{"compound": "RuAsTe(001) surface", "space_group": "#14", "system": "film thickness 11.7 Å", "method": "rSCAN", "remark": "doubtful", "vacuum work function [eV]": 4.74}
{"compound": "Ru5Pt2", "space_group": "Immm", "system": "(010) surface, 7.6 Å film", "method": "vdW-DF", "vacuum work function [eV]": 4.82}